r2SCAN meta-GGA run on Ca₃GaN₃ in No. 176 finished: band gap pressure coefficient = 22.3 meV/GPa, calculated bandgap volume deformation potential αV = -1.95 eV, calculated change in the smallest direct energy gap per unit volumetric strain = -2.34 eV, bulk modulus −V(∂P/∂V) = 87.4 GPa
r2SCAN meta-GGA run on Sc₆ZnIn in No. 123 finished: plasma frequency = 2.45 eV, rms electron group velocity at EF = 2.51 ×10⁵ m/s, ρ·λ = 23.4 ×10⁻¹⁶ Ω m², plasma frequency along the direction where it is lowest = 2.28 eV, maximum plasma frequency = 2.52 eV, ρ × λ (best axis) = 21.9 ×10⁻¹⁶ Ω m²